Calculated properties

compound  symmetry  case  method  remark  highest phonon wavenumber at q = 0 (without LO–TO splitting) [cm⁻¹]
ordered K1.5Na0.5ZnSe2  Cm, #8  -  PBEsol  without LO-TO splitting  228
Nb2RuMo  C2/m, #12  -  HSE06  without LO-TO splitting  283
Ta2WB6  R-3m, #166  -  PBEsol  without LO-TO splitting  840
LaHS2  P21/m, #11  -3% strain along the [100] axis, no transverse cell relaxation  r2SCAN  without LO-TO splitting  2679